According to r2SCAN, the (100) facet of monoclinic Pd2Au6Al (space group C2/m) (21.1 Å thick) has a γ_surf of 1.03 J m-2.

According to r2SCAN, orthorhombic Ba2MgP2 (space group Cmc21) has a conduction-band effective mass of 0.47 m_e.

At the HSE06 level, Cu-site Ga (GaCu) (next to 2 Ag, 6 Cu and 4 Pd) in tetragonal Pd2AgCu5 (space group I4/mmm) (1 out of 20) (remark: doubtful: it includes the strain energy of another functional's geometry) shows a substitution energy E_sub of -1.31 eV.

At the HSE06+D3 level, an atomically thin sheet of triclinic HgHI (space group P1) (1 monolayer) (remark: doubtful) shows a hole effective mass m_h* harmonically averaged over directions of 3.072 m_e.

According to r2SCAN, a neutral H interstitial (H_i) in monoclinic Ca2MnSbO6 (space group C2/m) (40-atom supercell) (remark: not the ground state) has a greatest distance moved by any host atom of 0.220 angstrom.

At the vdW-DF2 level, orthorhombic La4PtCu3 (space group Pmm2) shows a cell volume per atom of 27.8 Å^3/atom.

At the r2SCAN level, monoclinic Nb2WSiGe5 (space group C2) shows a cell volume per atom of 15.5 Å^3/atom.

According to HSE06, the (10-10) facet of hexagonal YAgSn (space group P63mc) (8.1 Å thick) has a work function φ of 4.40 eV.

At the PBEsol level, trigonal CoAuAgSn2 (space group P3m1) shows an electronic DOS in a window of about ±0.2 eV centered on the Fermi energy of 0.460 states/eV per atom, a spin polarization P close to the Fermi level of -3.55 %, a polycrystalline shear modulus in the Voigt-Reuss-Hill approximation of 21.04 GPa, an aggregate Young's modulus Y (VRH) of 59.30 GPa, an elastic stiffness coefficient c11 of 138.2 GPa and an elastic stiffness coefficient c12 of 110.1 GPa.

According to SevenNet-0 (machine-learned potential), the neutral Ge vacancy (VGe) (9-fold site) in tetragonal Ca5Ge3H (space group I4/mcm) (36-atom cell, μ_i = μ_i(pure element)) has a defect formation enthalpy ΔH_f of 1.36 eV.

At the HSE06+D3 level, monoclinic ordered Hf0.5Zr0.25Ti0.25Se2 (space group P2) shows an avg. interlayer spacing of 6.282 angstrom.

At the r2SCAN+D3(BJ)+SOC level, monoclinic ZrPt2S6 (space group C2/m) shows a conduction-band effective mass of 1.09 m_e.

According to PBEsol+D3(BJ), Br-site Cl (ClBr) in tetragonal Ca3Cu2O4Br2 (space group I4/mmm) (with 10% chlorine) has an electronic DOS in a window of about ±0.4 eV centered on the Fermi energy of 0.147 states/eV per atom.

According to HSE06, Bi-site Pb (PbBi) in rhombohedral AmBi (space group R-3m) (1 out of 14) has an electronic DOS in a window of about ±0.4 eV centered on the Fermi energy of 0.740 states/eV per atom, a net μ_spin per cell of 0.000 μB and a max. atomic spin moment m_s of 6.540 μB.

At the r2SCAN level, a thin (001)-oriented layer of Ru2Co3 (~13 Å slab cut parallel to the {110} planes of the cubic parent structure) shows a magnetic moment of 1.45 Bohr magnetons per atom.

At the vdW-DF3-opt1 level, a sheet of VSe2H (space group R3m) (1 layer) shows an energy of cleavage of 0.33 J m-2.